r2SCAN gives a (101̄0)-oriented ordered Hf₀.₇₅Zr₂.₂₅O surface in #155 a work function Φ of 3.1 eV.
r2SCAN predicts that the (310) facet of palladium boride Pd₅B₂ in #15 has a work function Φ of 4.9 eV.
r2SCAN predicts that the (02-21) surface of TlAuO2 in R-3m has a work function Φ of 5.7 eV.
r²SCAN+rVV10 predicts that the (201) surface of ZrTi3N4 in Cmmm has a work function Φ of 2.6 eV.
r2SCAN predicts that the (210) facet of Ta₈Zn intermetallic in #139 has a work function Φ of 4.0 eV.
r2SCAN gives the (113) facet of radium strontium gold silicide RaSrAuSi₃ in #69 a work function Φ of 3.2 eV.
r2SCAN gives the (112̄6) facet of zirconium niobium boride Zr₂NbB₆ in #191 a work function Φ of 4.0 eV.
r2SCAN predicts that the (0001) surface of La2Pt3Si in R-3m has a work function Φ of 2.3 eV.